Computed values

| compound | system | theory | remark | result | observed |
|---|---|---|---|---|---|
| stishovite (silicon dioxide) | (100) slab, 8.4 Å film | RPBE | - | conduction band minimum below the vacuum level 4.2 eV | SiO2 (amorphous): electron affinity = 0.9 eV (300 K, approximate) |
| beta-silicon nitride | neutral Si-site vacancy (VSi), 42-atom cell, N-rich | DFT-PBE | doubtful: it includes the strain energy of another functional's geometry | energy of formation 8.4 eV | - |